Calculated properties

- Ba on BAs (110): r2SCAN with HSE06 band edges (remark: this method failed a lab check: a barrier's change between two contacts on one III–V crystal; this method failed a lab check: a barrier's change between two nitrides or other such compounds on Si or Ge) n-type barrier height 1.42 eV, p-type barrier height 0.342 eV